Calculated properties

compound  symmetry  system  method  B_0 [GPa]  measured
PbTiO3  Pm-3m, No. 221  under 20 GPa pressure  PBE  258  PbTiO3 (P4mm) at ambient pressure: bulk modulus 81.56 GPa